Formula & Space group & Case & Theory & Modulus of rigidity [GPa] & Modulus of elasticity [GPa] \\
\hline
Ca4V3O7 & R-3 & - & r2SCAN+U & 94 & 232 \\
CdAlSbTe & R3m & - & r2SCAN+rVV10 & 22 & 58 \\
GaGe2As & Pmn21 & - & DFT (r2SCAN) & 50 & 122 \\
double perovskite Cs2InSbCl6 & - & - & DFT (r2SCAN) & 8 & 21 \\
CeBN & Cmcm & no spin & DFT (r2SCAN) & 118 & 288 \\
TiVSi4 & F222 & - & DFT (r2SCAN) & 135 & 318 \\
FePd3GaAl3 & R3m & - & DFT (r2SCAN) & 52 & 141 \\
SrPbLa2Ni2Ru2O12 & P-1 & - & DFT (r2SCAN) & 50 & 137 \\